zinc-blende ZnSe (F-43m), Ge on Zn's site, charge +2, no free-carrier scattering, 1e20 defects/cm³ by r2SCAN + T-matrix and Boltzmann transport (remark: this method missed its lab check on dopants that give free carriers; the change in the bonds probably reaches beyond the atoms calculated) => mean phonon-defect scattering rate from the mass change alone (0.5 THz) 0.00023 ns⁻¹, mean phonon-defect scattering rate from the mass change alone (1 THz) 0.0054 ns⁻¹, mean phonon-defect scattering rate from the mass change alone (1.5 THz) 0.062 ns⁻¹, mean phonon-defect scattering rate from the mass change alone (2 THz) 0.49 ns⁻¹, mean phonon-defect scattering rate from the mass change alone (3 THz) 0.64 ns⁻¹
zinc-blende InAs (F-43m), La on In's site, neutral, 1e20 defects/cm³ by HSE06 (partly with r2SCAN force constants) + T-matrix and Boltzmann transport (remark: the same calculation in r2SCAN missed its lab check; from a small supercell, whose images affect the defect strongly) => mean phonon-defect scattering rate from the mass change alone (0.5 THz) 0.0026 ns⁻¹, mean phonon-defect scattering rate from the mass change alone (1 THz) 0.079 ns⁻¹, mean phonon-defect scattering rate from the mass change alone (1.5 THz) 1.8 ns⁻¹, mean phonon-defect scattering rate from the mass change alone (2 THz) 1.9 ns⁻¹